crystal & system & theory & remark & energy of the heaped or upright form relative to the flat-lying form [eV] \\
\hline
a 2-atom Fe cluster on monolayer 1T-HfS2 & unreacted with the surface & HSE06+D3(BJ)//r²SCAN+rVV10 & the same calculation in r2SCAN+rVV10 missed its lab check; rests on an intact structure that is metastable against reacting with the surface & 0.75 \\
a 6-atom Ni cluster on Ir(111) & unreacted with the surface & RPBE & the same calculation in r2SCAN+rVV10 missed its lab check; the program warned about an electronic state & 0.80 \\
Mg_5 cluster on α-cristobalite SiO$_2$(101) functionalized with F at 4.9 per nm² & before reaction with the surface & rev-vdW-DF2 & the same calculation in r2SCAN+rVV10 missed its lab check; the flat form may be barely stable, or a saddle; the flat form isn't level & -0.47 \\
Mg5 cluster adsorbed on clean ZrN(100) & before reaction with the surface & r²SCAN+rVV10 & this method missed its lab check; a larger cell may hold a lower, longer shape; the program warned about an electronic state & 0.92 \\
a 5-atom Ti cluster on Pt(111) & unreacted with the surface & PBEsol & the same calculation in r2SCAN+rVV10 missed its lab check; a larger cell may hold a lower, longer shape & 1.91 \\
a 4-atom Bi cluster on bare MgO(100) & unreacted with the surface & rev-vdW-DF2 & the same calculation in r2SCAN+rVV10 missed its lab check & -1.54 \\
2-atom Bi cluster on H-terminated Ru(0001), H in fcc sites at full monolayer coverage & before reaction with the surface & RPBE & the same calculation in r2SCAN+rVV10 missed its lab check & 1.91 \\